reaction Ti(N(CH3)2)(Cp)* → Ti(Cp)* + N(CH3)2* on Si/Ti-terminated C54-TiSi2(131) (axes a < b < c); RPBE//rev-vdW-DF2 (remark: this method puts whole depositions too far uphill); reaction energy (each species adsorbed separately): 0.56 eV
clean IrO2(110) surface with an adsorbed Ir_3 cluster, lowest heaped or upright form; r²SCAN+rVV10 (remark: the thin slab distorts); shortest Ir-Ir distance within the cluster: 2.35 Å; shortest distance to a surface O atom: 2.01 Å; net Bader charge on the cluster: 0.88 e; net Hirshfeld spin moment on the cluster: 2.1 μB; adhesion energy against the free cluster frozen in this shape (positive if bound): 8.37 eV